DFT results

HSE06 gives the (001) surface of La2PdAs (Cmcm) (4.4 Å film) a theoretical electronic band gap of 0.00 eV.
SevenNet-0 (machine-learned potential) predicts that TaNb3Zn4 (I4mm) (remark: doubtful: it relaxed to a cell whose proportions differ from the given one's by over 8%) has a formation energy of -0.04 eV/atom.
r²SCAN gives Ta at the Ti position in N4Ti2Zr (Cmcm, no. 63) (1 in 12) a density of states within about 0.4 eV of the Fermi energy of 0.067 states/eV per atom.
HSE06 predicts that W substituting for Co in B20 CoSi (P213) (1 in 16) (remark: doubtful: it includes the strain energy of another functional's geometry) has a substitution energy E_sub of 1.99 eV.
MS-PBEl gives a (110)-oriented surface of CdLi2Sb (Fm-3m, no. 225) (9.5 Å film) (remark: doubtful: it includes the strain energy of another functional's geometry) a surface energy of 0.45 J m-2.
LDA gives a neutral native N interstitial in Ga2Mg4N (I4_1/amd, no. 141) (28-atom cell, from the pure elements) (remark: doubtful: it includes the strain energy of another functional's geometry) a defect formation enthalpy ΔHf of -0.80 eV.
PBEsol predicts that CoIr2Mn (I-4m2, no. 119) has an a of 3.651 Å, a unit cell dimension c of 7.465 Å, a crystal density of 16.63 g/cm^3, an average distance from each atom to its closest neighbor of 2.582 Å and a minimum interatomic distance of 2.582 Å.
r2SCAN+rVV10 gives CrMoF6 (R-3) a max. atomic spin moment ms of 2.615 μ_B.
HSE06 gives CPbSn2 (Pmn2_1, no. 31) (remark: doubtful: it includes the strain energy of another functional's geometry) a formation energy of 0.74 eV/atom.
PBEsol predicts that GaMgPt2 (P6_3/mmc, no. 194) has an atomic volume of 16.4 Å^3/atom.
r2SCAN+SOC gives the (10-10) surface of Sc3Ru2IrAl3 (P-62m) (17.6 Å film) a workfunction of 3.41 eV.
PBEsol predicts that Pd2SnY (P6_3/mmc, no. 194) has a formation energy of -0.92 eV/atom.
r²SCAN predicts that Ni2S3Sn (P-3m1, no. 164) has a density of states within about 0.4 eV of the Fermi energy of 0.325 states/eV per atom and a spin polarization near the Fermi level of 10.25 %.
r²SCAN predicts that a film with its surfaces parallel to the (100) planes of AgBr2Cs (about 10 Å thick) has a CBM depth below vacuum of 2.77 eV.
SevenNet-l3i5 (machine-learned potential) predicts that a neutral Cu vacancy defect in CuIr2Zr (P4/mmm, no. 123) (32-atom cell, from the pure elements) has a defect formation enthalpy ΔHf of 1.57 eV.
OFR2 gives CaGeO3 wollastonite (remark: doubtful: it includes the strain energy of another functional's geometry) a formation energy of -2.36 eV/atom. Experimentally, it has a formation enthalpy of -1285.3 kJ/mol, or -2.6642 eV/atom (triclinic, 298 K).
HSE06 predicts that Ba substituting for Rb in Cs2RbK2CuSb2 (R-3m) (1 in 4) has a theoretical largest Eg near the Fermi energy of 1.495 eV and a theoretical HOMO-LUMO energy gap ΔEHL of 0.000 eV.
LDA gives a (11-20)-oriented surface of SbSc2Te (R-3m, no. 166) (6.2 Å film) (remark: doubtful: it includes the strain energy of another functional's geometry) a surface energy of 1.11 J m-2.
r²SCAN predicts that a (110)-oriented surface of AgCu5Zn4 (P4/mmm, no. 123) (6.2 Å film) (remark: doubtful: the cells may differ in a second way, such as a distortion that only some of them made, so their differences needn't come from the stated change) has an average distance from each atom to its closest neighbor of 2.502 Å, a film thickness (nucleus to nucleus) of 4.434 Å and a minimum interatomic distance of 2.421 Å.
HSE06 gives a (10-11)-oriented surface of Ag4Cu (R-3m, no. 166) (9.8 Å film) (remark: doubtful: it includes the strain energy of another functional's geometry) a surface energy of 0.92 J m-2.
TASK gives a (10-10)-oriented surface of CrI6LiRb2 (P-3m1, no. 164) (20.5 Å film) a max. atomic spin moment ms of 3.530 μ_B.
HSE06 predicts that Pt at the Al position in AlC2Ti3 MAX phase (1 in 8) has a substitution energy E_sub of -0.36 eV.
HSE06 predicts that a (010)-oriented surface of AlO4W (Cmmm, no. 65) (10.0 Å film) (remark: doubtful: it includes the strain energy of another functional's geometry) has a surface energy of 0.88 J m-2.
BEEF-vdW predicts that I at the S position (site 2 of 2) in Cd2S3SeZn2 (Amm2, no. 38) (1 in 12) has a theoretical largest Eg near the Fermi energy of 1.021 eV and a theoretical HOMO-LUMO energy gap ΔEHL of 0.000 eV.
r2SCAN+rVV10 gives a two-dimensional structure of Br2CoO3Sb2 (P-1, no. 2) (2 layers) (remark: not the ground state) a theoretical electronic band gap of 1.75 eV.
optPBE-vdW predicts that Sn substituting for In (site 3 of 4) in LaY2In9 (P4/mmm) (1 in 18) (remark: doubtful: it includes the strain energy of another functional's geometry) has a substitution energy E_sub of -0.07 eV.
PBEsol predicts that a neutral vanadium vacancy defect in CoGaSe8V3 (R3m, no. 160) (26-atom cell) has a density of states within about 0.4 eV of the Fermi energy of 0.528 states/eV per atom, a spin polarization near the Fermi level of -10.04 %, a total magnetization of the cell of 3.143 μ_B and a max. atomic spin moment ms of 0.663 μ_B.
r²SCAN predicts that a (001)-oriented surface of Cu6NiPt5 (Immm, no. 71) (11.4 Å film) has a magnetic moment per atom of 0.08 μB/atom.
MS-B86bl gives a neutral Ho vacancy in HoCu2Si2 (I4/mmm) (25-atom cell) a density of states within about 0.4 eV of the Fermi energy of 0.601 states/eV per atom, a spin polarization near the Fermi level of -54.16 %, a total magnetization of the cell of 15.51 μ_B and a max. atomic spin moment ms of 3.849 μ_B.
r2SCAN+rVV10 predicts that a (001)-oriented surface of Co4Sn6Y (I-42m, no. 121) (4.6 Å film) has a density of states within about 0.2 eV of the Fermi energy of 0.596 states/eV per atom.
r2SCAN-L predicts that NbS4Se2Sn2 (C2/m, no. 12) (remark: doubtful: it includes the strain energy of another functional's geometry) has a ΔH_mix relative to NbSn2S6 (C2/m) and NbSn2Se6 (C2/m) of 9.372 meV/atom.
r²SCAN gives Si substituting for Al in Sr2PdZnAl6 (R-3) (1 in 24) a density of states within about 0.4 eV of the Fermi energy of 0.277 states/eV per atom.